First-principles data

* Fr3NbF7 (space group Cm): DFT-r2SCAN depth of the other spin channel's band edge below the valence band maximum 4.90 eV, opposite-spin conduction band edge above the CBM 0.44 eV
* LaCuSnS3 (space group Pnma, #62): DFT-r2SCAN La 5d orbital occupancy per atom 1.8, La 4f orbital occupancy per atom 0.2, La 4f-band center vs. VBM (occupied states) -1.92 eV, Cu 3d orbital occupancy per atom 9.7, Cu 3d-band center vs. VBM (occupied states) -2.11 eV, Sn 5s orbital occupancy per atom 1.9
* Sc4HfIr5 (space group P4/mmm, #123): DFT-r2SCAN mean net atomic charge of Sc from Bader analysis 1.63 e, mean net atomic charge of Hf from Bader analysis 1.81 e, mean net atomic charge of Ir from Bader analysis -1.67 e
* Mg3InSn2 (space group C2/c): DFT-r2SCAN In 5s orbital occupancy per atom 1.5, occupied In 5s band centre relative to EF -5.54 eV, In 5p orbital occupancy per atom 2.6, occupied In 5p band centre relative to EF -3.36 eV, Sn 5s orbital occupancy per atom 1.7, occupied Sn 5s band centre relative to EF -7.16 eV
* Rh4Pt4Sn (space group I4/mmm, #139): DFT-r2SCAN plasma frequency ωp 5.51 eV, Fermi velocity vF (rms) 4.11 ×10⁵ m/s, λ × ρ0 7.12 ×10⁻¹⁶ Ω m², smallest principal plasma frequency 5.41 eV, highest plasma frequency ωp in any direction 5.70 eV, best-axis ρλ 6.96 ×10⁻¹⁶ Ω m²
* SrPb2PuO6 (space group C2/m, #12): r2SCAN+U mean net atomic charge of Sr from Bader analysis 1.65 e, mean net atomic charge of Pb from Bader analysis 1.32 e, mean net atomic charge of Pu from Bader analysis 2.66 e, mean net atomic charge of O from Bader analysis -1.16 e
* Bi2CoTiO6 (space group P21/c, #14): r2SCAN+U shortest Ti–O distance 1.98 Å, shortest Co–O distance 2.10 Å, shortest Bi–O distance 2.26 Å
* Na4Pm3PuS8 (space group R-3m): DFT-r2SCAN splitting between the top valence band and the next same-spin band 0.06 eV, energy offset to the valence-band maximum of the other spin channel 1.42 eV
* CrMn2Fe (space group P4/mmm, #123): DFT-r2SCAN bulk modulus K 109 GPa
* NiCrSbO6 (space group P42nm): DFT-HSE06 maximum absolute local magnetic moment on Ni (atomic-sphere integration) 1.66 Bohr magnetons, maximum absolute local magnetic moment on Cr (atomic-sphere integration) 1.16 Bohr magnetons
* Sr3Al2VO9 (space group P-3m1, #164): DFT-HSE06 maximum absolute local magnetic moment on O (atomic-sphere integration) 0.25 Bohr magnetons
* CeCmPo6 (space group Amm2, #38): r2SCAN+rVV10 E_f -0.9 eV atom⁻¹